distorted perovskite calcium hafnium sulfide, (100)-oriented surface, 10.4 Å thick layer
functional: HSE06 hybrid DFT
calculated VBM–CBM gap: 2.70 eV

monoclinic silver(I) permanganate [P21/c]
functional: HSE06 hybrid DFT
calculated VBM–CBM gap: 2.08 eV

Ta2WMn [Pmma]
functional: TPSS
calculated VBM–CBM gap: 0.00 eV

monoclinic CuBaSbSe3 [P21/m]
functional: HISS
calculated VBM–CBM gap: 1.62 eV